According to HSE06 on r2SCAN+rVV10 geometries, an α-In2Se3-type monolayer of In2Se3 (at -1% biaxial strain, relaxed from a polar start, fourfold metal below and sixfold above) (remark: not checked against measurements; another form is lower than the polar one) has a vertical 2D polarization (up is positive) of -12.52 pC/m and an electrostatic potential difference (top vacuum minus bottom vacuum) of -1.414 V.
According to HSE06 on r2SCAN+rVV10 geometries, the In2S3 analogue of monolayer α-In2Se3 (biaxial strain: -4%, starting geometry for relaxation: polar, metal coordination: 4 (bottom), 6 (top)) (remark: not checked against measurements; another form is lower than the polar one) has a vertical 2D polarization (up is positive) of -15.49 pC/m and an electrostatic potential difference (top vacuum minus bottom vacuum) of -1.749 V.
At the HSE06 on r2SCAN+rVV10 geometries level, an α-In2Se3-type monolayer of Ga2Se3 (at -4% biaxial strain, relaxed from a polar start, fourfold metal below and sixfold above) (remark: not checked against measurements) shows a vertical 2D polarization (up is positive) of -12.61 pC/m and an electrostatic potential difference (top vacuum minus bottom vacuum) of -1.424 V.
According to HSE06 on r2SCAN+rVV10 geometries, a CuInP2S6 monolayer (CuInP2S6-type) (ε_biaxial = +1%, optimized from a polar input structure, P along +z) (remark: not checked against measurements) has a vertical 2D polarization (up is positive) of 4.430 pC/m and an electrostatic potential difference (top vacuum minus bottom vacuum) of 0.500 V.